First-principles data

a Ge dangling bond (backed by three O) with Al in place of the Ge near the interface of GeO2 on Ge(001) (in the amorphous GeO2, 3.6 Å away from interface 2) was studied in r2SCAN (remark: one site in one model; shallow levels aren't counted; includes a wider rearrangement of the stack), where its single stable charge state over the full range of EF in the Ge gap equals 0.00 e.

Within HSE06, interstitial H in the HfO2/Ge(001) interface region (Δz = 3.9 Å into Ge from interface 1 (top (001) face, Ge against HfO2), 1 Ge bonded in the +1 state, 1 Ge in the -1 state) (remark: one site in one model; shallow levels aren't counted; includes a wider rearrangement of the stack; its depth differs with its charge) is found to have a single stable charge state over the full range of EF in the Ge gap of 1 e.

a regular Ge-Si bond near the interface of SiO2 on Ge(001) (distance to interface 2 = 0.2 Å, in a-SiO2, nearest neighbors 2 × Ge, 1 × O, 1 × Si) was studied in HISS (remark: one site in one model; shallow levels aren't counted; a lower state of another sort isn't counted), where its single stable charge state over the full range of EF in the Ge gap equals 0.00 e.

Within TASK, interstitial H in the Al2O3/Ge(001) interface region (5.8 Å into the amorphous Al2O3 from interface 2, the lower (001) face of Ge against Al2O3, bonded to 1 O at charge +1, bonded to 2 Al at charge -1) (remark: one site in one model; shallow levels aren't counted; includes a wider rearrangement of the stack) is found to have a single stable charge state over the full range of EF in the Ge gap of 1 e.